Relaxed structures from a DFT study of interstitial O near the interface of Al2O3 on Ga-terminated GaAs(001)

They can include metastable forms and reference structures, such as a clean host or a free molecule. Learned potentials proposed many of the starting structures, and made any amorphous part.

A periodic cell (Al56As48Ga56H2O96), relaxed in HSE06:
258
Lattice="11.3358 0 0 0 11.3358 0 -0.0466 0.1965 31.2178" pbc="T T T"
O 9.275 3.487 0.117
O 1.973 4.419 0.098
Ga 8.597 8.509 0.175
Ga 0.042 11.263 0.218
Ga 2.522 8.924 0.312
Ga 5.212 0.436 0.532
Ga 2.59 3.097 1.115
As 6.842 7.123 1.249
As 9.915 4.505 1.41
As 1.277 7.189 1.426
As 9.858 10.027 1.643
As 6.95 1.462 1.823
As 4.057 10.086 1.781
As 1.208 1.36 1.863
As 4.445 4.442 1.941
Ga 8.295 5.86 2.796
Ga 5.718 8.562 2.893
Ga 11.159 3.011 3.032
Ga 2.715 5.944 2.988
Ga 11.273 8.572 3.007
Ga 8.478 0.029 3.131
Ga 2.718 0.104 3.292
Ga 5.687 2.926 3.33
As 1.363 4.391 4.402
As 9.816 7.127 4.367
As 4.214 7.263 4.416
As 9.812 1.567 4.497
As 7.129 4.443 4.512
As 6.999 9.978 4.478
As 4.192 1.512 4.623
As 1.296 9.952 4.552
Ga 11.241 0.113 5.906
Ga 2.741 2.983 5.933
Ga 5.596 5.798 5.865
Ga 11.257 5.782 5.85
Ga 2.787 8.592 5.927
Ga 8.45 8.554 5.862
Ga 5.628 0.064 5.966
Ga 8.45 2.977 5.956
As 1.336 1.519 7.328
As 7.029 1.535 7.344
As 4.193 4.39 7.315
As 9.89 4.367 7.34
As 1.343 7.177 7.312
As 7.015 7.182 7.321
As 9.838 10.006 7.301
As 4.189 10.002 7.36
Ga 8.452 0.096 8.738
Ga 2.775 5.787 8.744
Ga 8.435 5.761 8.748
Ga 11.276 8.617 8.744
Ga 2.765 0.098 8.762
Ga 11.264 2.928 8.767
Ga 5.591 2.95 8.753
Ga 5.614 8.594 8.772
As 1.368 4.349 10.134
As 4.192 1.514 10.166
As 9.856 1.492 10.187
As 7.021 4.346 10.19
As 4.177 7.2 10.19
As 9.845 7.196 10.154
As 1.359 10.014 10.202
As 7.044 10.027 10.156
Ga 11.297 5.779 11.533
Ga 5.636 0.096 11.579
Ga 11.287 0.104 11.638
Ga 2.75 2.926 11.561
Ga 8.406 2.875 11.615
Ga 5.61 5.795 11.604
Ga 8.437 8.611 11.596
Ga 2.775 8.603 11.667
As 9.902 4.321 12.909
As 4.153 4.351 12.945
As 1.381 1.54 13.043
As 1.331 7.134 13.039
As 6.988 7.259 13.033
As 4.257 10.046 13.03
As 9.879 9.981 13.038
As 6.994 1.466 13.09
Ga 8.49 5.761 14.236
Ga 2.887 0.167 14.437
Ga 5.489 2.95 14.406
Ga 11.282 2.99 14.437
Ga 2.786 5.711 14.444
Ga 11.312 8.595 14.493
Ga 8.435 11.319 14.488
Ga 5.548 8.618 14.589
As 6.999 4.443 15.578
As 9.876 1.493 15.795
As 9.838 7.049 15.815
As 1.591 9.963 15.779
As 4.009 7.205 15.897
As 4.124 1.645 15.998
As 1.374 4.314 15.954
As 7.087 9.96 16.08
Ga 8.218 2.882 16.901
Ga 0.233 0.193 16.973
Ga 5.627 5.828 17.049
Ga 5.815 0.395 17.253
Ga 0.166 5.973 17.315
Ga 8.205 8.023 17.341
Ga 2.388 2.721 17.625
Ga 2.656 8.584 17.715
O 6.997 1.773 17.899
O 0.912 7.672 17.9
H 5.026 4.753 18.03
O 6.67 7.165 17.959
O 1.303 1.227 18.185
O 11.185 10.401 18.42
O 8.703 3.677 18.463
O 4.322 8.386 18.664
O 4.799 11.223 18.717
O 9.429 8.005 18.848
Al 11.107 8.695 18.796
O 11.257 5.059 18.902
O 2.831 3.872 19.037
O 2.336 9.965 19.222
Al 7.544 2.43 19.518
Al 5.819 7.606 19.558
Al 1.135 11.277 19.555
Al 10.022 3.867 19.684
Al 4.034 9.73 19.826
Al 5.207 0.77 20.146
O 6.382 3.769 20.104
Al 4.404 4.02 20.115
Al 1.375 4.744 20.113
O 4.952 6.044 20.226
O 6.921 0.746 20.334
O 9.139 2.291 20.313
O 0.345 3.158 20.348
O 1.93 6.564 20.291
O 7.342 6.905 20.417
O 6.069 9.296 20.464
Al 8.879 7.684 20.569
O 0.005 8.58 20.564
O 4.356 2.214 20.72
O 10.903 11.262 20.767
O 9.025 4.906 20.851
Al 7.203 5.199 20.855
O 1.868 0.865 20.995
Al 3.506 6.65 21.084
O 8.747 9.372 21.079
O 3.851 8.413 21.192
Al 7.338 10.493 21.22
O 4.276 11.004 21.215
O 3.158 4.652 21.326
Al 9.742 1.103 21.354
Al 0.607 7.064 21.39
O 0.295 5.295 21.594
Al 10.416 9.772 21.56
Al 0.911 2.189 21.657
Al 3.381 1.185 21.867
O 9.893 7.14 22.018
O 8.566 0.24 22.244
Al 5.043 9.244 22.277
Al 9.993 5.256 22.357
O 10.786 1.813 22.613
O 6.765 5.202 22.587
O 2.215 2.688 22.796
O 6.489 10.311 22.856
O 3.584 6.541 22.969
O 1.074 7.673 22.997
Al 3.065 4.461 23.074
O 6.042 7.865 23.105
O 6.672 2.131 23.292
O 9.051 3.842 23.292
O 10.754 9.647 23.292
Al 5.414 6.181 23.447
O 4.009 0.849 23.506
Al 7.272 3.806 23.596
O 3.747 9.404 23.617
Al 7.628 0.363 23.762
O 4.68 4.384 23.756
Al 10.636 7.607 23.779
Al 2.657 7.933 23.797
Al 9.835 2.428 23.982
O 10.658 5.816 23.959
O 1.519 0.642 24.242
Al 7.128 8.881 24.151
Al 5.357 1.626 24.314
Al 0.42 10.621 24.402
O 1.98 4.421 24.482
Al 3.108 10.879 24.485
Al 1.541 2.537 24.583
O 8.776 7.848 24.634
O 8.232 10.237 24.628
O 8.698 1.448 24.84
O 11.162 3.048 24.922
O 1.774 9.632 24.989
O 6.366 0.455 25.232
O 5.352 6.276 25.213
O 6.965 4.208 25.272
Al 10.854 4.777 25.324
O 2.333 7.183 25.474
O 10.998 8.084 25.549
Al 9.493 9.38 25.465
O 4.747 2.637 25.584
Al 5.125 4.45 25.571
O 6.104 8.939 25.677
O 10.686 10.7 25.76
Al 2.154 5.458 25.919
O 3.95 11.362 26.015
O 9.412 5.209 26.218
Al 1.288 8.431 26.213
O 2.061 2.265 26.33
Al 7.756 0.942 26.397
Al 9.094 7.109 26.476
Al 5.935 7.349 26.458
Al 5.55 10.434 26.532
Al 3.723 1.696 26.603
O 3.595 4.806 26.588
O 0.595 5.178 26.669
Al 7.675 4.79 26.873
O 7.446 6.594 26.882
O 8.968 8.899 27.073
O 7.364 2.438 27.327
O 9.248 0.85 27.447
O 5.849 4.56 27.518
Al 10.576 11.111 27.456
O 6.859 11.146 27.568
Al 0.908 2.308 27.749
O 4.839 7.107 27.809
O 1.956 8.957 27.786
O 4.655 9.602 27.848
O 10.701 3.087 27.913
O 0.744 0.551 27.96
O 9.992 6.871 28.015
Al 10.389 5.068 28.063
Al 4.259 5.458 28.089
O 4.516 2.005 28.172
Al 9.007 2.491 28.274
Al 6.012 3.001 28.315
O 8.653 4.293 28.386
Al 3.417 8.02 28.422
O 10.935 9.79 28.556
O 2.671 6.32 28.677
Al 9.665 8.512 28.759
Al 1.355 10.396 28.873
O 1.948 2.946 29.022
Al 7.446 11.121 29.249
O 2.987 11.449 29.241
Al 4.382 10.34 29.363
Al 3.281 1.862 29.458
O 3.977 4.433 29.505
O 0.186 5.293 29.505
Al 1.987 4.836 29.597
O 8.248 1.406 29.69
O 8.314 9.623 29.706
O 3.585 8.861 30.024
O 6.378 3.298 30.055
O 5.793 11.135 30.125
H 10.784 1.004 30.289
O 9.883 7.722 30.475
O 1.196 10.197 30.672
Ga 4.922 3.961 30.964
Ga 10.98 6.263 31.004
O 4.023 2.096 31.054
Ga 7.832 2.593 31.058

A periodic cell (Al56As48Ga56H2O96), relaxed in HSE06:
258
Lattice="11.3358 0 0 0 11.3358 0 -0.0466 0.1965 31.2178" pbc="T T T"
Ga 7.991 2.553 0.133
Ga 8.668 8.704 0.144
O 1.764 4.115 0.221
Ga 2.581 8.861 0.223
Ga 5.807 5.496 0.322
Ga 0.112 11.283 0.298
Ga 5.22 0.438 0.473
O 9.665 3.136 0.475
Ga 2.863 2.916 0.963
As 10.1 4.477 1.532
As 1.308 7.205 1.487
As 7.063 7.276 1.477
As 4.087 10.057 1.725
As 9.892 10.072 1.728
As 1.329 1.36 1.912
As 6.889 1.439 1.891
As 4.37 4.451 1.953
Ga 8.437 5.758 2.929
Ga 2.728 5.877 3.046
Ga 5.627 8.626 3.005
Ga 0.008 3.009 3.121
Ga 11.303 8.559 3.053
Ga 8.459 0.072 3.177
Ga 2.777 0.04 3.298
Ga 5.678 2.981 3.344
As 9.863 7.133 4.445
As 9.859 1.589 4.507
As 1.422 4.399 4.537
As 4.19 7.252 4.476
As 7.025 9.979 4.531
As 4.207 1.515 4.634
As 7.133 4.437 4.576
As 1.325 9.944 4.591
Ga 11.263 0.119 5.921
Ga 5.607 5.817 5.909
Ga 11.286 5.777 5.93
Ga 8.464 8.55 5.914
Ga 5.644 0.084 5.99
Ga 2.788 2.959 6
Ga 8.486 2.967 5.984
Ga 2.795 8.598 5.983
As 9.864 10.011 7.327
As 1.349 1.512 7.368
As 7.056 1.536 7.373
As 4.229 4.387 7.362
As 9.896 4.366 7.388
As 1.366 7.181 7.373
As 7.027 7.186 7.367
As 4.205 10.019 7.391
Ga 2.777 0.098 8.794
Ga 8.472 0.094 8.761
Ga 11.278 2.924 8.797
Ga 5.623 2.95 8.786
Ga 2.799 5.78 8.781
Ga 8.443 5.759 8.787
Ga 5.623 8.606 8.799
Ga 11.29 8.623 8.779
As 4.208 1.516 10.188
As 9.867 1.491 10.214
As 1.379 4.348 10.159
As 7.036 4.347 10.228
As 4.192 7.206 10.217
As 9.854 7.201 10.179
As 1.372 10.017 10.235
As 7.059 10.033 10.178
Ga 11.305 5.78 11.548
Ga 5.646 0.098 11.595
Ga 2.762 2.925 11.576
Ga 8.419 2.872 11.638
Ga 5.62 5.8 11.625
Ga 8.445 8.614 11.613
Ga 11.298 0.106 11.659
Ga 2.784 8.601 11.687
As 9.909 4.324 12.923
As 4.157 4.355 12.956
As 6.996 7.264 13.049
As 4.265 10.046 13.044
As 1.388 1.544 13.057
As 7.001 1.466 13.106
As 1.335 7.135 13.052
As 9.886 9.983 13.053
Ga 8.497 5.766 14.242
Ga 2.893 0.168 14.439
Ga 5.493 2.953 14.406
Ga 11.287 2.994 14.441
Ga 2.783 5.708 14.448
Ga 11.312 8.593 14.501
Ga 8.441 11.319 14.494
Ga 5.552 8.617 14.596
As 6.999 4.448 15.576
As 9.878 1.497 15.795
As 9.84 7.049 15.824
As 1.587 9.97 15.778
As 4.005 7.203 15.893
As 4.124 1.65 15.992
As 1.367 4.32 15.959
As 7.094 9.959 16.081
Ga 8.225 2.893 16.891
Ga 0.227 0.195 16.972
Ga 5.621 5.827 17.04
Ga 5.821 0.398 17.225
Ga 0.165 5.98 17.325
Ga 8.205 8.025 17.342
Ga 2.384 2.72 17.605
Ga 2.643 8.587 17.686
O 7 1.778 17.882
O 6.663 7.168 17.948
O 0.904 7.683 17.901
H 5.028 4.756 18.032
O 1.295 1.233 18.182
O 11.171 10.409 18.424
O 8.706 3.689 18.457
O 4.31 8.389 18.641
O 4.797 11.224 18.685
Al 11.103 8.703 18.807
O 11.252 5.078 18.919
O 9.426 8.009 18.852
O 2.828 3.881 18.999
O 2.323 9.98 19.21
Al 7.545 2.434 19.495
Al 5.811 7.614 19.538
Al 1.122 11.286 19.548
Al 10.026 3.873 19.679
Al 4.025 9.745 19.785
Al 5.212 0.781 20.104
O 6.382 3.775 20.074
Al 4.38 4.04 20.08
Al 1.377 4.748 20.122
O 4.918 6.052 20.218
O 6.921 0.748 20.31
O 9.132 2.301 20.306
O 0.338 3.166 20.342
O 1.88 6.589 20.282
O 7.34 6.903 20.392
O 6.068 9.3 20.433
Al 8.88 7.682 20.571
O -0.023 8.588 20.581
O 4.351 2.223 20.682
Al 7.224 5.194 20.803
O 10.899 11.272 20.772
O 9.038 4.909 20.856
O 1.854 0.882 20.992
Al 3.464 6.687 21.037
O 8.734 9.36 21.097
O 3.836 8.437 21.154
Al 7.329 10.493 21.194
O 4.279 11.012 21.174
Al 9.736 1.116 21.345
O 3.08 4.647 21.271
Al 0.57 7.065 21.404
O 0.299 5.288 21.642
Al 10.398 9.79 21.581
Al 0.894 2.203 21.659
Al 3.386 1.178 21.809
O 9.886 7.131 22.039
O 8.565 0.229 22.213
Al 5.024 9.26 22.24
Al 9.986 5.258 22.385
O 6.75 5.2 22.519
O 10.764 1.842 22.608
O 2.157 2.734 22.81
O 6.471 10.317 22.831
O 3.542 6.549 22.907
Al 2.975 4.474 23.027
O 1.05 7.674 23.009
O 6.036 7.864 23.029
O 6.669 2.11 23.255
O 9.015 3.851 23.306
Al 5.384 6.178 23.32
O 10.745 9.671 23.313
O 3.983 0.848 23.445
Al 7.225 3.793 23.506
O 4.623 4.371 23.612
O 3.724 9.398 23.59
Al 7.654 0.332 23.739
Al 10.649 7.609 23.815
Al 2.644 7.915 23.787
Al 9.833 2.452 23.987
O 10.63 5.816 24.015
Al 7.133 8.849 24.085
O 1.486 0.67 24.26
Al 5.333 1.613 24.264
Al 3.076 10.888 24.437
O 2.019 4.43 24.548
Al 0.38 10.648 24.453
Al 1.528 2.561 24.598
O 8.24 10.177 24.56
O 8.767 7.799 24.673
O 8.759 1.376 24.81
O 11.149 3.076 24.947
O 1.763 9.67 24.993
O 5.291 6.28 25.071
O 6.414 0.484 25.187
O 6.809 4.215 25.151
Al 5.003 4.449 25.398
Al 10.864 4.796 25.39
O 4.673 2.639 25.506
O 2.318 7.172 25.461
Al 9.479 9.366 25.486
O 11.015 8.155 25.557
O 6.106 8.944 25.614
O 10.614 10.753 25.803
O 3.979 11.388 25.915
Al 2.236 5.449 26.006
Al 1.326 8.452 26.214
O 9.386 5.128 26.317
Al 5.848 7.323 26.334
Al 7.792 1.125 26.386
O 2.015 2.289 26.358
Al 5.632 10.514 26.352
Al 8.952 7.082 26.492
Al 3.692 1.719 26.582
O 3.748 4.857 26.628
Al 7.6 4.554 26.714
O 0.619 5.217 26.726
O 7.329 6.493 26.814
O 7.908 2.759 26.995
O 8.876 8.895 27.079
Al 10.535 11.076 27.525
O 4.609 7.226 27.579
O 6.675 11.456 27.573
O 9.076 0.669 27.737
O 2.063 9.003 27.744
Al 0.844 2.293 27.756
O 6.031 4.514 27.791
O 4.792 9.828 27.819
O 0.688 0.548 28.001
O 10.653 3.15 27.981
O 9.919 6.9 27.996
Al 10.376 5.155 28.095
O 4.326 1.651 28.201
Al 4.497 5.529 28.243
Al 8.989 2.612 28.387
Al 3.721 8.522 28.373
O 10.993 9.697 28.499
O 8.591 4.485 28.69
Al 9.646 8.542 28.744
Al 4.767 11.283 28.763
Al 1.396 10.345 28.911
O 1.847 2.839 29.097
O 3.009 5.393 29.075
Al 7.629 11.397 29.164
Al 6.939 4.853 29.275
O 2.985 11.289 29.284
Al 3.113 1.716 29.514
O 0.091 5.359 29.573
O 5.667 6.012 29.729
O 8.391 9.812 29.685
O 8.156 1.757 29.757
Al 1.702 4.578 29.763
O 3.504 8.507 30.052
O 5.953 11.396 30.065
H 10.766 0.952 30.352
O 9.813 7.757 30.458
O 1.16 10.153 30.702
O 6.945 4.246 30.924
O 3.92 1.963 31.036
Ga 10.947 6.355 31.11

A periodic cell (Al56As48Ga56H2O96, charge -2), relaxed in HSE06:
258
Lattice="11.3358 0 0 0 11.3358 0 -0.0466 0.1965 31.2178" pbc="T T T"
O 1.882 4.327 0.096
Ga 8.056 2.725 0.165
Ga 8.601 8.601 0.16
Ga 2.577 8.824 0.242
Ga 0.136 11.271 0.298
Ga 5.25 0.485 0.48
Ga 2.846 3.048 0.9
As 9.72 4.324 1.326
As 6.913 7.234 1.394
As 1.24 7.168 1.481
As 4.106 10.072 1.715
As 9.882 10.056 1.688
As 1.326 1.445 1.839
As 6.961 1.464 1.873
As 4.402 4.501 1.96
Ga 8.378 5.863 2.816
Ga 11.163 3.026 2.928
Ga 2.712 5.903 3.015
Ga 5.705 8.638 2.969
Ga 11.278 8.575 3.031
Ga 2.768 0.097 3.227
Ga 8.476 0.054 3.163
Ga 5.722 3.001 3.303
As 1.315 4.393 4.411
As 9.831 7.154 4.423
As 4.186 7.291 4.445
As 9.847 1.602 4.486
As 7.151 4.488 4.538
As 1.325 9.987 4.545
As 7.006 10.024 4.548
As 4.201 1.557 4.59
Ga 11.262 0.142 5.884
Ga 2.724 2.994 5.898
Ga 8.474 3.003 5.941
Ga 5.59 5.839 5.857
Ga 11.268 5.8 5.867
Ga 2.792 8.631 5.934
Ga 8.448 8.574 5.885
Ga 5.628 0.136 5.969
As 1.342 1.54 7.341
As 4.187 4.406 7.303
As 1.354 7.207 7.332
As 7.009 7.203 7.347
As 9.857 10.037 7.307
As 7.047 1.579 7.36
As 9.892 4.391 7.364
As 4.195 10.049 7.371
Ga 8.463 0.122 8.731
Ga 5.593 2.986 8.743
Ga 2.787 5.808 8.736
Ga 11.282 8.642 8.744
Ga 2.768 0.125 8.766
Ga 11.27 2.949 8.766
Ga 8.432 5.781 8.755
Ga 5.613 8.63 8.771
As 1.375 4.373 10.14
As 4.199 1.543 10.172
As 9.861 1.514 10.2
As 7.018 4.37 10.206
As 4.181 7.226 10.198
As 9.847 7.221 10.162
As 1.363 10.038 10.217
As 7.053 10.056 10.162
Ga 11.299 5.8 11.529
Ga 5.64 0.122 11.575
Ga 11.29 0.126 11.641
Ga 2.755 2.949 11.559
Ga 8.407 2.896 11.616
Ga 5.612 5.823 11.606
Ga 8.441 8.635 11.594
Ga 2.775 8.622 11.666
As 9.905 4.342 12.916
As 1.385 1.562 13.049
As 4.154 4.374 12.95
As 1.328 7.152 13.046
As 6.994 7.282 13.04
As 9.882 10 13.048
As 4.261 10.067 13.031
As 6.997 1.485 13.099
Ga 8.495 5.784 14.239
Ga 2.889 0.185 14.434
Ga 5.491 2.971 14.402
Ga 11.286 3.01 14.438
Ga 2.782 5.728 14.444
Ga 11.307 8.607 14.5
Ga 8.437 11.336 14.49
Ga 5.55 8.637 14.582
As 7 4.465 15.578
As 9.881 1.509 15.799
As 9.838 7.059 15.835
As 1.588 9.981 15.78
As 4.002 7.229 15.887
As 4.124 1.665 15.994
As 1.372 4.331 15.966
As 7.092 9.97 16.081
Ga 8.226 2.906 16.896
Ga 0.231 0.203 16.982
Ga 5.616 5.85 17.036
Ga 5.82 0.41 17.23
Ga 0.168 5.982 17.343
Ga 8.199 8.033 17.357
Ga 2.388 2.729 17.627
Ga 2.637 8.603 17.709
O 7.006 1.783 17.881
O 0.901 7.688 17.915
H 5.017 4.788 18.021
O 6.657 7.178 17.961
O 1.297 1.236 18.195
O 11.181 10.404 18.424
O 8.711 3.693 18.462
O 4.306 8.387 18.643
O 4.797 11.242 18.688
Al 11.101 8.703 18.83
O 11.259 5.067 18.929
O 9.422 8.009 18.866
O 2.837 3.882 19.024
O 2.333 9.981 19.224
Al 7.543 2.425 19.504
Al 5.797 7.607 19.563
Al 1.12 11.284 19.569
Al 10.033 3.86 19.69
Al 4.047 9.739 19.803
Al 5.203 0.787 20.12
O 6.381 3.763 20.082
Al 4.357 4.041 20.143
Al 1.374 4.749 20.167
O 4.894 6.024 20.248
O 6.915 0.749 20.315
O 9.139 2.279 20.293
O 1.867 6.6 20.312
O 0.34 3.159 20.364
O 7.33 6.886 20.4
O 6.082 9.302 20.41
Al 8.866 7.677 20.585
O -0.016 8.594 20.599
O 4.343 2.224 20.716
Al 7.229 5.176 20.816
O 10.892 11.255 20.765
O 9.037 4.89 20.856
O 1.846 0.884 21.008
Al 3.447 6.678 21.082
O 8.731 9.354 21.11
O 3.88 8.417 21.155
Al 7.32 10.485 21.21
O 4.27 11.007 21.167
Al 9.737 1.101 21.347
O 3.032 4.646 21.315
Al 0.549 7.063 21.439
Al 10.396 9.786 21.606
Al 0.895 2.205 21.698
O 0.287 5.278 21.653
Al 3.375 1.165 21.836
O 9.886 7.118 22.025
O 8.566 0.216 22.221
Al 5.022 9.226 22.297
Al 9.973 5.24 22.393
O 6.774 5.177 22.53
O 10.759 1.81 22.609
O 2.154 2.731 22.847
O 6.466 10.299 22.838
O 3.526 6.551 22.941
O 1.037 7.647 23.048
O 6.058 7.838 23.042
Al 2.936 4.504 23.104
O 6.675 2.052 23.246
O 9.016 3.805 23.29
Al 5.386 6.157 23.333
O 10.765 9.677 23.325
O 3.99 0.774 23.439
Al 7.228 3.74 23.495
O 4.63 4.369 23.55
O 3.72 9.35 23.617
Al 7.68 0.306 23.772
Al 10.64 7.592 23.856
Al 2.615 7.877 23.888
Al 9.84 2.416 23.997
O 10.601 5.795 24.007
Al 7.167 8.804 24.12
O 1.512 0.64 24.278
Al 5.351 1.509 24.254
Al 0.4 10.629 24.487
Al 3.078 10.849 24.468
O 8.266 10.148 24.559
Al 1.558 2.594 24.656
O 2.041 4.43 24.655
O 8.806 7.794 24.655
O 8.76 1.366 24.842
O 11.154 3.048 24.928
O 1.768 9.62 25.015
O 6.8 4.144 25.134
O 5.294 6.238 25.08
O 6.444 0.44 25.215
Al 5.003 4.38 25.32
O 4.669 2.572 25.421
Al 10.83 4.757 25.374
O 2.316 7.139 25.55
Al 9.497 9.36 25.528
O 11.023 8.142 25.586
O 6.121 8.904 25.63
O 10.632 10.75 25.836
O 4.01 11.348 25.926
O 9.343 5.09 26.284
Al 1.332 8.427 26.289
Al 7.8 1.13 26.447
O 2.04 2.239 26.381
Al 2.236 5.463 26.377
Al 5.871 7.27 26.361
Al 5.656 10.466 26.397
Al 9.007 7.052 26.503
Al 3.728 1.702 26.578
O 3.829 4.657 26.583
Al 7.581 4.562 26.684
O 0.501 5.142 26.725
O 7.381 6.494 26.739
O 7.917 2.769 27.061
O 8.891 8.866 27.097
O 4.686 7.16 27.639
Al 10.566 11.082 27.57
O 6.691 11.436 27.612
O 9.078 0.641 27.768
Al 0.913 2.305 27.82
O 6.126 4.648 27.839
O 2.114 9.052 27.76
O 4.816 9.788 27.868
O 10.7 3.091 28.003
O 9.969 6.88 27.993
O 0.718 0.557 28.056
Al 10.487 5.14 28.113
Al 4.379 5.409 28.132
O 4.433 1.657 28.166
O 2.496 5.836 28.174
Al 9.033 2.65 28.441
Al 3.736 8.446 28.395
O 11.03 9.682 28.505
O 8.754 4.484 28.805
Al 9.677 8.518 28.78
Al 4.832 11.284 28.771
Al 1.467 10.382 28.925
O 2.007 2.955 29.031
Al 7.707 11.41 29.219
Al 7.111 5.001 29.285
O 3.052 11.363 29.291
Al 3.254 1.824 29.5
Al 2.052 4.82 29.606
O 0.211 5.361 29.554
O 8.435 9.806 29.712
O 4.012 4.772 29.762
O 8.338 1.768 29.863
O 6.318 6.381 29.95
O 3.461 8.396 30.071
O 6.01 11.436 30.085
H 10.788 0.961 30.366
O 9.819 7.707 30.477
O 6.691 3.957 30.664
O 1.211 10.172 30.704
Ga 5.29 5.307 31.039
O 3.943 1.99 31.084
Ga 10.916 6.199 31.083
